Computed values

According to PBEsol, manganese replacing copper in La2Rh3CuAl4 intermetallic (space group #115) (1 of 4 replaced) has a near-Fermi-level density of states (DOS, window half-width ≈ 0.4 eV) of 0.734 states/eV per atom, a spin polarization ratio near the Fermi energy of -4.00 %, a net spin magnetisation per cell of 1.838 Bohr magnetons and a largest atomic spin magnetic moment of 2.661 Bohr magnetons. According to r2SCAN, the (11-20) surface of chromium aluminum carbide Cr2AlC (space group #166) (film thickness 5.6 Å) has an average nearest-neighbor distance of 2.108 Å, a film thickness measured between the outermost atomic centers of 4.325 Å and a smallest interatomic separation of 1.920 Å. At the PBEsol level, MgCo3Al2 (space group P4/mmm) shows a bulk modulus K of 153 GPa. According to HSE12, the (10-10) surface of Pt5Al intermetallic (space group #189) (film thickness 16.6 Å) has a workfunction of 5.3 eV. At the vdW-DF2 level, the (100) surface of K3F2Br (space group Immm) (10.7 Å film) shows an IP of 5.2 eV. At the HSE06 level, the zirconium copper antimonide Zr5CuSb3 (space group #193) shows a near-Fermi-level density of states (DOS, window half-width ≈ 0.4 eV) of 0.453 states/eV per atom. At the optPBE-vdW level, a neutral barium vacancy (14-fold site) in barium zirconium titanium nitride Ba2ZrTiN4 (space group #99) (calculated in a cell of 32 atoms) (remark: doubtful) shows a net spin magnetisation per cell of 0.218 Bohr magnetons and a largest atomic spin magnetic moment of 0.030 Bohr magnetons. According to HSEsol+SOC, a thin (100)-oriented layer of TaWMo intermetallic (thickness ≈ 13 Å, Co substituted for the outermost Mo) has a workfunction of 4.0 eV. At the PBEsol level, a neutral scandium vacancy (site 1 of 2) in scandium titanium nitride Sc3TiN4 (space group #65) (32-atom cell, chemical potentials of the pure elements) shows a defect formation energy of 5.3 eV. At the PBEsol level, the (11-20) surface of Ru2CoAg intermetallic (space group #156) (film thickness 8.1 Å) shows a workfunction of 4.4 eV. At the PBEsol level, the (110) surface of Zn2OS (space group #122) (film thickness 8.7 Å) shows an IP of 6.0 eV. According to r2SCAN, Ga substituting for Si (next to 3 Ge and 1 Si) in Ge3Si (space group C2) (1 in 6) has an a-axis lattice constant of 8.357 Å, a b lattice parameter of 8.351 Å, a unit-cell parameter c of 6.975 Å, a mean dopant–neighbour distance over the 4 closest atoms of 2.479 Å and a per-atom volume change ΔV/V_0 of 0.630 %. According to r2SCAN, scandium replacing molybdenum in TaMoSi2C4 (space group #156) (1 of 4 replaced) has a near-Fermi-level density of states (DOS, window half-width ≈ 0.4 eV) of 0.331 states/eV per atom. At the PBEsol level, the (100) surface of Y3Ni intermetallic (space group #62) (film thickness 10.2 Å) shows an average nearest-neighbor distance of 2.673 Å, a film thickness measured between the outermost atomic centers of 8.871 Å and a smallest interatomic separation of 2.532 Å. According to HSE06, arsenic replacing selenium (4-fold site) in copper bismuth selenide CuBiSe2 (space group #62) (1 of 16 replaced) (remark: doubtful: it includes the strain energy of another functional's geometry) has a ΔE_sub of 1.4 eV. At the HSE06 level, the (100) surface of Na3TaS4 (space group I-42m) (6.2 Å film) shows a theoretical minimum direct band gap of 3.600 eV.